Compound, Space group, Case, Functional, Remark, Result
gas-phase dissociative ionization e⁻ + Te(OMe) → Te⁺ + OCH3 + 2 e⁻, -, -, r2SCAN-D4//ωB97X-D3(BJ), not checked against measurements, thermodynamic threshold energy at 0 K 11.04 eV
MoSi2, I4/mmm, "Pd on Mo's site at the stacking fault on (110), with a shift of 1/4[1-11]", DFT-r2SCAN, not checked against measurements, "ΔE_seg (site adjacent to the fault plane, nearest position, negative = segregation favored) 0.541 eV; E_seg at the most stable site near the fault, negative for binding -0.079 eV"
alpha-Al2O3, R-3c, Se on O's site, DFT-HSE06, the host's gap may be too narrow, E(4+/5+) - E_VBM 1.10 eV; E_CBM - E(4+/5+) 7.01 eV
substitutional Ni on Al sites at the Σ3 (112)[11̄0] STGB in CsCl-structured RuAl, -, solute coverage 4.59 atoms/nm², DFT-r2SCAN, "a lower, rearranged form isn't counted; the solute changed the boundary's structure", shortest Ni–Al interatomic distance 2.47 angstrom; shortest Ni–Ru interatomic distance 2.57 angstrom; q_Bader(Ni solute) -0.30 e; expansion normal to the boundary relative to the clean boundary -0.12 angstrom
"stepped 4H-SiC(0001̄) surface with bilayer steps, H-terminated except at the reaction site", -, "reaction SiH3CH3(g) → SiH2CH3* + H* (dissociative adsorption; SiH2CH3 goes to the C atom and H to the Si atom) at an atom of a step's edge and a top atom bonded to it (bare Si and bare C), slab model with a 2.62 nm² lateral cell", transition-state theory on r2SCAN+rVV10, this method missed its lab check on barriers, "log10 of the number of barrier crossings per second per free site from the gas at 1 Torr, 1100 °C 2.1; log10 of the number of barrier crossings per second per free site from the gas at 1 Torr, 1350 °C 2.1; log10 of the number of barrier crossings per second per free site from the gas at 1 Torr, 1600 °C 2.1; log10 k (s⁻¹) for barrier crossing from the adsorbed state, 1100 °C 10.7; log10 k (s⁻¹) for barrier crossing from the adsorbed state, 1350 °C 10.9"
gas-phase ion-pair formation e⁻ + c-C4H3F5 → C4H2F5⁺ (SMILES FC1[CH]C(F)(F)C1(F)F) (rearranged) + H⁻ + e⁻, -, "parent molecule: 1,1,2,2,3-pentafluorocyclobutane", ωB97M-V//ωB97X-D3(BJ), not checked against measurements, thermodynamic threshold energy at 0 K 11.66 eV
As in place of one Mo atom in the top plane of the Mo(110) surface, -, -, RPBE on rescaled rev-vdW-DF2 geometries, the same calculation in rev-vdW-DF2 missed its lab check on pure metals, "substitution energy of As for Mo (As referenced to gas-phase AsH₃ minus 3/2 H₂, Mo to solid Mo) -2.01 eV; segregation energy ΔE_seg referenced to a like site 4.4 Å beneath the surface (negative values favour this site) -2.12 eV"
non-crystalline SiO₂ carrying 4.1 OH per nm² of surface, -, "Hf atom (bonded to 4 N, and to O of the surface) of intact adsorbed Hf(NEtMe)4, at a coverage of 0.69/nm²", HSE06 ΔSCF on r2SCAN+rVV10 geometries, "its lab check passed, but had no case like this; one small patch, and a learned potential made the glass; the surface is metastable, as it has a lower form; its calibration, in a metal, may not carry over; at best metastable, as a reacted form is lower; less sure for a transition metal in a compound", Hf 4f7/2 core-electron binding energy (CEBE) from the adsorbate-free substrate's vacuum level on a scale anchored to one measured line 20.82 eV
the reaction AlCpCl2* → AlCl2* + (Cp)* on Al/Ir-terminated IrAl(110), -, -, optB88-vdW//rev-vdW-DF2, the same calculation in rev-vdW-DF2 missed its lab check, barrier height from the adsorbed reactant to the transition state 0.81 eV; ETS relative to the gas-phase reactant -2.11 eV
Al_i in amorphous MgAl₂O₄, -, "charge state q = +3, arithmetic mean over cells", DFT-r2SCAN, a learned potential made the glass, Bader charge of aluminum (Al) at the beginning of the diffusion hop 2.58 e; M_tot (initial state of migration) 0 μB; dNN(Al) in the initial state of migration 1.76 angstrom; distortion energy of the amorphous matrix in the initial state of migration 8.27 eV
"O-site vacancy in amorphous quaternary In–Ga–Zn–O, In:Ga:Zn = 4:2:3", -, "averaged across sites, EF at the CBM, relative to half the O₂ energy", HSE06 (relaxed in HSE06), "a learned potential made the glass; not checked against measurements; some of its traps are shallow in r2SCAN, and may ionise in a larger cell", ΔEf (charge 0) 3.43 eV
C-type Y₂O₃, -, "phosphorus replacing yttrium, at the 24d position, 6 × O at ⟨d⟩ = 2.28 Å, all Δμ = 0 relative to the elements", rev-vdW-DF2 with HSE06 band edges, not checked against measurements, defect formation energy E^f for a mid-gap Fermi level 5.56 eV; stable charge state q at midgap EF 2 e
beta-Si₃N₄, -, "zinc replacing silicon, net charge -2 per defect, number density 1 x 10^20/cm^3, scattering by free charge carriers excluded", r2SCAN + T-matrix and Boltzmann transport, this method missed its lab check on dopants that give free carriers; the defect's scattering is probably a little low; may not be converged in the phonon mesh; this method makes the pure crystal's conductivity far too high, κ_lat perpendicular to c at room temperature 62.5 W/mK; lattice contribution to the thermal conductivity in the c direction at room temperature 109 W/mK
bare Cu(110), -, "recoil ejection of Cu from the surface, kick 25° from the outward normal at a random open azimuth to the Cu atom, which has 7 Cu-Cu bonds to the surface and is outermost, 0.72 nm² cell at 0 K, one trajectory after a recoil of 6.516 eV", r2SCAN molecular dynamics, -, normal translational energy En of Cu at time 13.26 fs 4.93 eV; normal translational energy En of Cu at time 26.16 fs 4.23 eV; normal translational energy En of Cu at time 42.32 fs 3.30 eV; normal translational energy En of Cu at time 57.3 fs 2.57 eV; normal translational energy En of Cu at time 78.98 fs 1.78 eV; normal translational energy En of Cu at time 102.49 fs 1.17 eV
"SiH₂Cl₂* dissociation to SiHCl₂* and H* on N(CH₃)₂-precovered (3.7 nm⁻²), Si-terminated C54-TiSi₂(111)", -, slab area 1.36 × 10⁻¹⁴ cm² per cell, RPBE//rev-vdW-DF2, "not checked against measurements; an adsorbed state may be short-lived; it may split as it lands; the layer rearranges into a higher form than its reference, and a lower one may exist", ΔE_rxn (species adsorbed separately) 0.40 eV
gaseous InH3(CO), -, -, PBE0-D3(BJ), -, μ 1.64 D; highest occupied molecular orbital (HOMO) energy -7.94 eV; calculated HOMO-LUMO energy gap 6.13 eV; zero-point correction 63.1 kJ/mol; S° at T = 298 K 318 J/(mol K); harmonic IR peak position of the most intense band 1795 cm-1
H_i in a-In-Ga-Zn-O (In:Ga:Zn = 5:1:3), -, independent structural model 1 with 168 atoms, HSE06 (relaxed in HSE06), "a learned potential made the glass; the activation energy is too high, to judge by measurements", "long-range diffusion barrier relative to the most stable site, q = +1 1.34 eV"
Si, -, "ruthenium substitutional, charge q = 0, n_def = 1×10²⁰ cm⁻³", PBEsol (partly with r2SCAN force constants) + T-matrix and Boltzmann transport, "the same calculation in r2SCAN missed its lab check; from a small supercell, whose images affect the defect strongly", lattice thermal conductivity κL at 200 K 96.3 W/mK; lattice thermal conductivity κL at 400 K 51.8 W/mK; lattice thermal conductivity κL at 600 K 36.1 W/mK
diffusion of the Ni self-interstitial along the (011) twin boundary in MnP-type NiSi, -, -, DFT-PBEsol, not checked against measurements; a path might leave an antisite behind, "lowest activation energy for migration along the boundary minus that in the bulk -0.83 eV; migration barrier in the easiest direction minus the bulk's, plus the segregation energy -0.98 eV"
Ru2Al3, I4/mmm, Mg on Ru's site, DFT-r2SCAN, not checked against measurements, "ΔEf relative to the most stable Mg site (Ru-rich limit set by E_f = 0 for a native defect) 2.63 eV; ΔEf relative to the most stable Mg site (Al-rich limit set by E_f = 0 for a native defect) 0.00 eV; formation energy relative to the most stable Mg site, at the midpoint of the chemical potential range 0.85 eV"
Σ73 (11 5 0)[001] symmetric tilt grain boundary in bcc W, -, -, DFT-r2SCAN, -, d_min(W-W) 2.45 angstrom
gaseous CoCl2(OMe2)⁺, -, "quintet, cation of: dichloro(dimethyl ether)cobalt", ωB97M-V//ωB97X-D3(BJ), "the triplet is spin-contaminated, so the true gap may differ much", ΔE(quintet → triplet) excluding zero-point energy 0.51 eV
an isolated pair of neutral K and Os atoms, -, "lowest electronic state found, relative to the separate atoms", scalar-relativistic ωB97M-V, not checked against measurements, energy relative to the separated atoms at R = 0.3 Å 8283.4 eV; energy relative to the separated atoms at R = 0.35 Å 5544.9 eV; energy relative to the separated atoms at R = 0.4 Å 3821.0 eV; energy relative to the separated atoms at R = 0.45 Å 2685.7 eV; energy relative to the separated atoms at R = 0.5 Å 1933.5 eV; energy relative to the separated atoms at R = 0.6 Å 1072.9 eV
clean monoclinic HfO₂(1̄11) surface, -, "one impact of a neutral 25 eV H atom, incident along the normal, aimed at a point 0.1 Å from the highest Hf atom, on a line that passes 1.69 Å from O at the top and 0.10 Å from Hf 0.9 Å below the top, slab at 0 K, depths below the host's highest atom, negative above it", r2SCAN molecular dynamics, "one trajectory, not a mean", projectile kinetic energy Ek at time 5.7 fs 16.93 eV; projectile kinetic energy Ek at time 6.6 fs 24.29 eV; projectile kinetic energy Ek at time 7.6 fs 24.59 eV; projectile kinetic energy Ek at time 8.5 fs 24.51 eV; projectile kinetic energy Ek at time 9.4 fs 24.47 eV
amorphous GaZnO_x (Ga/Zn = 1/2), -, "Ga atom (bonded to 5 O; 3.85 Å from the defect) at an O vacancy holding two H (charge +2; as one H on metal and a hydroxyl; the missing O was bonded to 1 Ga and 3 Zn; nearest metals Ga at 1.9 Å, Zn at 1.9 Å, Zn at 2.1 Å, Zn at 2.8 Å and Zn at 3.3 Å)", DFT-r2SCAN, such values missed their lab check; a learned potential made the glass, ⁷¹Ga C_Q -11.1 MHz; asymmetry parameter η of the electric field gradient tensor 0.37
Ta, Im3̄m, under [111] uniaxial compressive stress, DFT-r2SCAN, past the first instability in r2SCAN, ΔV/V0 at a compressive strain of 22% -8.7 %; ΔV/V0 at a compressive strain of 24% -9.9 %; ΔV/V0 at a compressive strain of 26% -11.2 %; ΔV/V0 at a compressive strain of 28% -12.5 %; ΔV/V0 at a compressive strain of 30% -13.8 %
(0001) face of bare cobalt, -, "ordered monolayer of the carboxylic acid C12H24O2 (R-COOH → RCOO* + ½ H2, R = undecyl), molecular coverage 3.81 nm⁻², 1 per periodic cell", optB88-vdW on rev-vdW-DF2 geometries, not checked against measurements; uncertain by about 0.2 μB, adsorption-induced change in the spin magnetic moment of the ferromagnetic slab -0.1 μB per molecule
gas-phase reaction CoHF → Co + HF, -, -, ωB97M(2)//PBE0-D3(BJ), not checked against measurements, "enthalpy of activation, ΔH‡, at T = 298 K for one step 223.2 kJ/mol"
TaSi₂, P6₂22, "platinum diffusion via vacancies, on the Ta sublattice, in a pair with one Ta vacancy", RPBE on r2SCAN geometries, not checked against measurements; an upper bound; activation energies built on it missed their lab check, diffusion barrier along [001] 5.36 eV; upper bound on the 3D migration barrier 5.67 eV; energy of the highest solute–vacancy exchange transition state above the lowest-energy solute–vacancy pair 1.67 eV
aqueous cleavage of the Si-O bond of Si(OSi(OH)3)2F-OSi(OH)3 (a cluster model of SiO2) by water (helped by H3PO4), -, "associative attack at 1 molar etchant, with 3 more water molecules included explicitly", r2SCAN-D4/SMD//B3LYP-D4, this method missed its lab check, "ΔG of the reactant complex vs. separated reactants (25 °C) -3.9 kJ/mol; Gibbs free energy of the first intermediate (adduct) relative to the separated reactants at 25 °C 47.7 kJ/mol; relative Gibbs energy of the adduct INT2 (25 °C, separated reactants as zero) 57.3 kJ/mol; G(INT3, adduct) − G(separated reactants) at 25 °C 51.5 kJ/mol; Gibbs free energy change at 25 °C on going from the separated reactants to transition state 4 (breaking of the Si-O bond) 52.9 kJ/mol; product-complex free energy at 25 °C, referenced to the free reactants 24.9 kJ/mol"
amorphous phase of In-Ga-Zn-O with 2:2:1 cation stoichiometry, -, "O atom (bonded to 2 In and 1 Zn; 3.69 Å from the defect) at interstitial H (charge +1; as a hydroxyl; nearest metals Zn at 2.4 Å, Zn at 2.4 Å, In at 2.7 Å, In at 3.4 Å and Ga at 3.5 Å)", LAK on r2SCAN geometries, such values missed their lab check; a learned potential made the glass, NQCC C_Q for ¹⁷O 5.81 MHz
Sn + Cs system (two neutral atoms in free space), -, "lowest state found, E(AB) − E(A) − E(B)", scalar-relativistic ωB97M-V, not checked against measurements, energy relative to the separated atoms at R = 0.8 Å 778.7 eV; energy relative to the separated atoms at R = 0.9 Å 496.6 eV; energy relative to the separated atoms at R = 1 Å 319.3 eV; energy relative to the separated atoms at R = 1.1 Å 210.0 eV; energy relative to the separated atoms at R = 1.2 Å 142.0 eV; energy relative to the separated atoms at R = 1.3 Å 98.27 eV